First-principles data

## monoclinic hafnium oxide, defect pair of Hf-site Zr and Hf-site Y, charge 0, spin 1/2, about C1 symmetry, nucleus: Zr with 7 O at 1.99 to 2.26 Å, part of the defect, 3.72 Å from the atom with the most spin
DD-PBE0 on HSE06 geometries results
N↑ − N↓ in the atom's Voronoi cell: -0.001 electrons

## 4H-SiC (P63mc), Si on C's site next to vanadium (V, which isn't a vacancy) on Si's site, 4H polytype, charge 0, spin 1/2, on the quasi-cubic site of C and the quasi-cubic site of Si, about C1 symmetry, nucleus: Si with 4 C at 1.86 to 1.94 Å, 2.68 Å from the atom with the most spin
hybrid DFT (HSE06) results
N↑ − N↓ in the atom's Voronoi cell: 0.013 electrons
s-orbital spin population in the atom's PAW sphere: 0.003 electrons
PAW-sphere p spin population of the atom: -0.001 electrons
N$_d$↑ − N$_d$↓ in the atom's PAW sphere: 0.006 electrons

## monoclinic zirconia (#14), defect pair of Zr-site Nb and Zr-site Ga, charge -1, spin 1/2, about C1 symmetry, nucleus: Ga with 5 O at 1.93 to 2.09 Å, part of the defect, 3.15 Å from the atom with the most spin
DD-PBE0 on HSE06 geometries results
N↑ − N↓ in the atom's Voronoi cell: 0.006 electrons

## silicon, Mg interstitial defect, charge +1, spin 1/2, about Td symmetry, nucleus: Si with 4 Si at 2.36 Å, 7.09 Å from the atom with the most spin, mean of 4 alike
PBEsol on HSE06 geometries results
remark: probably depends on the cell's size; sensitive to the k-mesh
N↑ − N↓ in the atom's Voronoi cell: 0.003 electrons

## ordered Hf$_{0.5}$Zr$_{0.5}$O$_2$ (#7), defect pair of Hf-site Ti and Hf-site La, polar orthorhombic phase, Hf and Zr in alternate (001) planes, charge 0, spin 1/2, about C1 symmetry, nucleus: Ti with 7 O at 1.86 to 2.40 Å, part of the defect, 2.16 Å from the atom with the most spin
r²SCAN on HSE06 geometries results
remark: a lower, rearranged state exists
N↑ − N↓ in the atom's Voronoi cell: -0.030 electrons